Computed values

compound  symmetry  case  method  result
TiVSi  P4/nmm  +2% uniaxial strain along [100], other dimensions held  HSE  calculated electronic band gap 0.00 eV
Mo<sub>2</sub>RuNi  P4/mmm  -  MACE-MPA-0 (machine-learned potential)  polycrystalline shear modulus in the Voigt-Reuss-Hill approximation 101.4 GPa; E<sub>Hill</sub> 270.1 GPa; elastic stiffness constant C<sub>11</sub> 357.8 GPa; elastic stiffness constant C<sub>12</sub> 231.3 GPa; elastic stiffness constant C<sub>13</sub> 206.7 GPa; elastic stiffness constant C<sub>33</sub> 411.4 GPa
ZrRhPdAg  Pmmm  -  r2SCAN+SOC  volume per atom 16.3 A^3/atom
Ba<sub>4</sub>NaCuO<sub>6</sub>  C2/m  -  MACE-MPA-0 (machine-learned potential)  bulk modulus B 67 GPa